Calculated properties

spinel LiTi2O4 in #227 by SCAN → m_spin(Ti) 0.22 μB